Formula & Symmetry & Theory & Result \\
\hline
La3Pd2Zn9 & Immm & r2SCAN & elastic stiffness C44 23.6 GPa; elastic stiffness C55 35.4 GPa; elastic stiffness C66 40.1 GPa \\
La$_3$Mg$_4$Sc & No. 123 & r2SCAN & shear modulus G 18.9 GPa; E 48.1 GPa; Poisson's ratio (μ) 0.27; crystallographic density D$_x$ 3.95 g cm⁻³; modulus of hydrostatic compression 35.1 GPa; elastic anisotropy index Aᵁ 5.0 \\
La2NiMnO6 & Fm-3m & r2SCAN+U & max. NQR freq. (O) 1.19 MHz \\
glaserite-type MoO$_4$Tl$_2$ & No. 164 & HSE06 & computed band gap 4.1 eV \\
CoPt$_2$Sc$_3$ & No. 65 & r2SCAN & number of electrons in occupied 3d states per Sc atom 1.9; centroid of the occupied Sc 3d PDOS (E$_F$ = 0) -2.61 eV; number of electrons in occupied 3d states per Co atom 7.8; centroid of the occupied Co 3d PDOS (E$_F$ = 0) -2.13 eV; number of electrons in occupied 5d states per Pt atom 9.0; centroid of the occupied Pt 5d PDOS (E$_F$ = 0) -3.94 eV \\
TaH & Cccm & r2SCAN & average net Bader charge per Ta atom 0.74 e; average net Bader charge per H atom -0.74 e \\
In$_4$PtRhSr$_2$ & No. 38 & r2SCAN & cell volume per atom 24 Å3/atom \\
C$_{10}$H$_8$CaF$_4$O$_6$ & No. 15 & r2SCAN+rVV10 & average net Bader charge per Ca atom 1.67 e; average net Bader charge per H atom 0.18 e; average net Bader charge per C atom 0.71 e; average net Bader charge per O atom -1.26 e; average net Bader charge per F atom -0.67 e \\
Li6Mn5SbO12 & C2 & r2SCAN+U & net spin moment 0.0 Bohr magnetons per atom \\
Ba2SrYSe4 & P2/m & r2SCAN+rVV10 & elastic stiffness C44 44.8 GPa; elastic stiffness C55 43.2 GPa; elastic stiffness C66 31.7 GPa; elastic stiffness C15 -15.9 GPa; elastic stiffness C25 17.1 GPa; elastic stiffness C35 -0.7 GPa \\
AlGeMnO$_5$ & No. 58 & r2SCAN + spin-orbit coupling & MAE per unit volume 0.67 MJ/m³; magnetocrystalline anisotropy (MCA) 0.41 meV per magnetic atom \\
Ag$_5$Au$_5$Mg$_2$ & No. 12 & r2SCAN & mean interband ε″ (800–2500 nm) 39 \\